{"compound": "cubic NaCl(100) grown on cubic Rb3AuO(100)", "method": "r2SCAN+rVV10", "W_sep [J/m^2]": 0.339, "shortest distance across the interface [Å]": 2.24, "interface dipole Δ [eV]": 1.29}
{"compound": "ZrTe3", "space_group": "P21/m", "method": "r2SCAN+rVV10", "ΔHf [eV atom⁻¹]": -0.83}
{"compound": "B0.8Ba0.2O1.02N0.25 on a 4H-SiC substrate", "method": "r2SCAN with hybrid band edges", "remark": "a learned potential made the glass; this method failed a lab check: barrier for electrons", "conduction-edge offset (insulator relative to the semiconductor) [eV]": 2.51}
{"compound": "cubic Ba2MgWO6(110) on cubic ZnSe(110)", "method": "r2SCAN+rVV10 with HSE06 band edges", "valence band offset of the film with respect to the substrate [eV]": -2.04, "conduction band offset of the film with respect to the substrate [eV]": -0.0887}